Simulation summary

* bond-breaking step that turns adsorbed C2H6 into adsorbed C2H5 plus hydrogen adatom on Al/Sc-terminated Al3Sc(111): RPBE//rev-vdW-DF2 (remark: not checked against measurements) ΔE_rxn (species adsorbed separately) 0.46 eV
* Si(111) with one Cl on each top Si atom, etch step Cl2(g) → Cl (held as an anion, near the surface but with no covalent bond to it) + Cl (on its neighbour Si and a further Si), with the surface's Si-Si parted (the first reaction of Cl2 near the Si-Si back bond of (*Si)3SiCl), in-plane supercell area: 1.15 nm2: RPBE//r2SCAN+rVV10 (remark: not checked against measurements) adsorption energy of the reactant in the initial state, negative when bound 0.08 eV, energy of reaction, separated reactants to product 2.30 eV
* indium gallium zinc oxide (InGaZnO4) in P2/m, substitutional iridium impurity at the gallium site, host with row-type Ga–Zn order, defect in charge state q = +2: r2SCAN meta-GGA mean Bader charge on 2 Ga atoms at 3.4 Å from the defect centre 1.93 e, mean Bader charge on 4 Zn atoms at 3.4 Å from the defect centre 1.35 e, net Bader charge of one indium atom located 3.7 Å from the centre of the defect 1.95 e
* reaction Ir(CH2CHCH2)3(g) → Ir(s) + 3/2 CH3CHCH2(g) + 3/2 CH2CCH2(g): optB88-vdW//rev-vdW-DF2 (remark: this method missed its lab check, putting depositions too far uphill) ZPE-uncorrected reaction energy (electronic energies only) 0.48 eV, free energy change of the reaction at 200 °C, 1 bar of each gas -1.47 eV, free energy change of the reaction at 300 °C, 1 bar of each gas -1.84 eV, free energy change of the reaction at 400 °C, 1 bar of each gas -2.21 eV